WO3 in Pm-3m, neutral O vacancy, 32-atom cell by GGA-PBE -> mean outward NN displacement Δr around the defect 0.104 angstrom, max. displacement of host atoms 0.104 angstrom
ordered Mg₀.₅Zn₀.₅O in P-3m1, #164, neutral Mg on the Zn site (Mg_Zn) (site 1 of 2), 48-atom supercell by GGA-PBEsol -> mean outward NN displacement Δr around the defect -0.021 angstrom, max. displacement of host atoms 0.026 angstrom
ordered Zr₀.₅Ti₀.₅Si₂ in P2/c, #13, neutral Zr on the Ti site (Zr_Ti), 36-atom supercell by GGA-PBEsol -> mean outward NN displacement Δr around the defect 0.052 angstrom, max. displacement of host atoms 0.076 angstrom
ordered Sn₀.₅Ge₀.₅Te in P4/mmm, #123, neutral vacancy on the Sn sublattice (V_Sn), 32-atom supercell by GGA-PBEsol -> mean outward NN displacement Δr around the defect -0.040 angstrom, max. displacement of host atoms 0.070 angstrom
Mg3CdZn2Se6 in P3m1, neutral Se vacancy (site 2 of 6), 36-atom cell by r²SCAN -> mean outward NN displacement Δr around the defect -0.343 angstrom, max. displacement of host atoms 0.656 angstrom
Na₃CaYSe₄ in P-43m, #215, neutral Ca on the Na site (Ca_Na), 36-atom supercell by r²SCAN -> mean outward NN displacement Δr around the defect -0.011 angstrom, max. displacement of host atoms 0.152 angstrom
HfSSe in Cm, #8, neutral vacancy on the Se sublattice (V_Se) (site 3 of 3), 27-atom supercell by r2SCAN+D3(BJ) -> mean outward NN displacement Δr around the defect 0.306 angstrom, max. displacement of host atoms 0.307 angstrom
TiTaSi₄ in F222, #22, neutral vacancy on the Si sublattice (V_Si) (14-fold site), 36-atom supercell by r²SCAN -> mean outward NN displacement Δr around the defect -0.041 angstrom, max. displacement of host atoms 0.132 angstrom
CdZnC₄N₄S₄ in I-4, #82, neutral vacancy on the C sublattice (V_C), 28-atom supercell by GGA-PBEsol -> mean outward NN displacement Δr around the defect -0.301 angstrom, max. displacement of host atoms 0.997 angstrom
In₂GaP₃ in I-4m2, #119, neutral Ga on the In site (Ga_In), biaxially strained by -1% in the (001) plane (ordered-cell indices), supercell of 30 atoms by GGA-PBEsol -> mean outward NN displacement Δr around the defect -0.142 angstrom, max. displacement of host atoms 0.153 angstrom
spinel cobalt(II,III) oxide, neutral vacancy on the Co sublattice (V_Co) (4-fold site), 28-atom supercell by GGA-PBEsol (remark: not the ground state) -> mean outward NN displacement Δr around the defect 0.075 angstrom, max. displacement of host atoms 0.076 angstrom
ordered Si₀.₃₇₅Ge₀.₆₂₅ in Pmm2, #25, neutral vacancy on the Ge sublattice (V_Ge) (site 2 of 4), in-plane biaxial strain of +0.75%, (100) orientation (pseudocubic {110}), 32-atom simulation cell by GGA-PBEsol -> mean outward NN displacement Δr around the defect -0.331 angstrom, max. displacement of host atoms 0.440 angstrom
B₃N₂P in Cm, #8, neutral vacancy on the N sublattice (V_N) (site 3 of 4), 36-atom supercell by GGA-PBEsol -> mean outward NN displacement Δr around the defect -0.348 angstrom, max. displacement of host atoms 1.510 angstrom
CsLaZnTe3 in Cmcm, neutral La vacancy, 36-atom cell by GGA-PBE -> mean outward NN displacement Δr around the defect -0.238 angstrom, max. displacement of host atoms 0.427 angstrom
PtTe in R-3m, #166, neutral Te on the Pt site (Te_Pt), 28-atom supercell by GGA-PBE -> mean outward NN displacement Δr around the defect 0.223 angstrom, max. displacement of host atoms 0.384 angstrom
IrPt2PdSi4 in Pm, neutral Si vacancy (site 1 of 4), 32-atom cell by GGA-PBE -> mean outward NN displacement Δr around the defect 0.007 angstrom, max. displacement of host atoms 0.112 angstrom